| formula | system | method | remark | result |
|---|---|---|---|---|
| Si-Si bond of the silicon cluster model SiH$_3$-SiH$_3$ undergoing oxidation by HO$_2$⁻ in aqueous solution | 4 addl. explicit H2O, 1 M etchant, alt. path (not lowest found), stepwise oxidation | ωB97M-V/SMD//B3LYP-D4 | this method missed its lab check | Gibbs energy barrier at 25 °C (largest rise from the reactants or any minimum reached first) 60.0 kJ/mol |
| splitting of the silicon–chlorine bond of Si(SiH$_3$)$_3$–Cl (a cluster mimicking silicon etched with a halogen) by HF$_2$⁻ in water | 1 M etchant, 3 more waters treated explicitly, associative channel | r2SCAN-D4/SMD//B3LYP-D4 | this method missed its lab check | Gibbs energy barrier at 25 °C (largest rise from the reactants or any minimum reached first) 26.1 kJ/mol; log10 of the Eyring rate per bond in s⁻¹ (25 °C, 1 mol/L of etchant) 8.2 |
| aqueous-phase reaction of H2O with SiH(SiH$_3$)$_2$-SiH$_3$ (Si cluster model) that breaks the Si-Si bond | direct path (no adduct), 1 extra explicit water, pure water | PBE0-D3(BJ)/SMD//B3LYP-D4 | this method missed its lab check; a structure keeps a stray imaginary mode | Gibbs energy barrier at 25 °C (largest rise from the reactants or any minimum reached first) 160.5 kJ/mol; log10 of the Eyring rate per bond in s⁻¹ (25 °C, in pure water) -15.3 |
| hydrated F⁻ cleaving the Si-Si bond of SiH$_3$-SiH$_3$, a cluster model of silicon | 6 additional explicit water molecules, 1 M etchant, direct pathway without an adduct, not the lowest path found | DLPNO-CCSD(T)/CBS//B3LYP-D4 plus ωB97M-V/SMD solvation | this method missed its lab check; rough, as a constrained structure stands in for a saddle | Gibbs energy barrier at 25 °C (largest rise from the reactants or any minimum reached first) 109.2 kJ/mol |